Crystal & Space group & System & Method & Remark & Result & experimental value \\
\hline
monoclinic Cu2SiTe3 (010) & Cc & terminated by half a layer of Cu2Te2, with CuSiTe2 beneath, from the bulk band edges & r²SCAN+rVV10 & - & IP 4.55 eV & - \\
orthorhombic copper zinc silicon selenide (Cu2ZnSiSe4) & Pmn21 & P substituting for Si, at the chemical potential limit most favorable to the defect & r²SCAN with HSE06 band edges & - & ΔHf (EF = E_VBM + Eg/2) 2.11 eV & - \\
L-antimony(III) oxyfluoride & - & interstitial H & HSE06 & - & (+1/-1) charge transition level above the VBM 2.70 eV; (+1/-1) charge transition level below the CBM 1.48 eV & - \\
Ni(BF4)F & C2/c & (010) surface, ending in 2 F over B & r²SCAN+U & - & local moment on the nickel atoms nearest the surface 1.72 μB & - \\
4H-silicon carbide & - & pair made of Cl substituting for C and the C self-interstitial & HSE06 & Cl_C–C_i(+1) has rearranged away from the named sites & pairing energy for Cl_C^• + C_i^× ⇌ (Cl_C–C_i)^• (energy cost of separating the pair) 4.23 eV & - \\
zinc blende indium phosphide (100) & F-43m & terminated by half a layer of In, with P beneath, from the bulk band edges & HSE06 & - & conduction band minimum below the vacuum level 3.68 eV & electron affinity = 4.3 eV ((100) face, cleaned and annealed surface, UV photoemission) \\
β-silicon nitride & - & Cd substituting for Si & DD-RSH-CAM & further charges may be stable & luminescence band width at 300 K for capture of an electron by the defect with charge -1 0.73 eV & - \\
tetragonal Ga2SiSe & I-42d & Si self-interstitial & HSE06 & further charges may be stable & (+2/+1) charge transition level above the VBM 0.61 eV; (+2/+1) charge transition level below the CBM 1.15 eV; (+1/0) charge transition level above the VBM 0.79 eV; (+1/0) charge transition level below the CBM 0.97 eV; (0/-2) charge transition level above the VBM 1.35 eV; (0/-2) charge transition level below the CBM 0.41 eV & - \\
hexagonal boron nitride & - & interstitial Fe (Fe_i) diffusion, neutral, unpaired electrons: 2 & r2SCAN & this method missed its lab check & E_mig (within the (0 0 1) plane) 0.78 eV & - \\
beta-Au2Al (100) & - & terminated by half a layer of Au, with half a layer of Au and Au beneath & r2SCAN & - & displacement of surface gold atoms away from the middle of the slab -0.50 Å & - \\
Sr5Bi2O2 & P4/mmm & (001) surface, ending in half a plane of Bi over 2 Sr, from the bulk band edges & HSE06 & - & IP 5.52 eV & - \\
Mg2GeO4 & Pnma & Li on Mg's site, site 4a at 0 0 0 & r²SCAN with HSE06 band edges & further charges may be stable & unpaired electron number in the q = 0 state 1; unpaired electron number in the q = -1 state 0.00 & - \\
orthorhombic MnCoP & Pnma & dilute B substituting for P & r2SCAN & with a chemical potential of -1.55 eV for the replaced atom & impurity solution energy relative to its pure element -0.30 eV & - \\
titanium silicon carbide MAX phase & - & Cr as a dilute alloying solute & r2SCAN & it replaces Ti; with a chemical potential of -1.5 eV for the replaced atom & impurity solution energy relative to its pure element 0.30 eV & - \\
rutile titanium dioxide & P42/mnm & pair made of Al substituting for Ti and Mg substituting for Ti & r2SCAN & sensitive to the host's soft mode & metastable (0/-1) charge transition level above the VBM -0.03 eV; metastable (-1/-2) charge transition level above the VBM -0.34 eV; metastable (-2/-3) charge transition level above the VBM -0.26 eV & - \\
rhombohedral STO (SrTiO3) & R-3c & (10-11) surface plane, terminated by half a layer of SrO, with O beneath & r2SCAN & - & displacement of surface strontium atoms away from the middle of the slab 0.07 Å; displacement of surface oxygen atoms away from the middle of the slab -0.20 Å & - \\